Simulation summary

Compound, Symmetry, Case, Functional, Volume per atom [Å^3/atom]
trigonal ZrSnPt₃Se₁₀, "P3m1, No. 156", at 6 GPa, r2SCAN+rVV10+SOC, 20.5